Computed values

When neutral V_Mg in cubic Ba2 Mg1 O6 Se1 (Fm-3m) (40-site supercell, all Δμ = 0 relative to the elemental phases) is calculated with r2SCAN+D3(BJ), the formation energy E_f is 7.39 eV.